Calculated properties

formula  case  functional  remark  segregation energy at the most stable site, relative to an interstitial site in bulk HfO2 (negative = favourable) [eV]
interstitial H at the (100) twin boundary in monoclinic HfO2  defect charge +1, 1 atom per 1.10 nm² of GB plane  HSE06 hybrid DFT  not checked against measurements; no finite-size charge correction  -0.03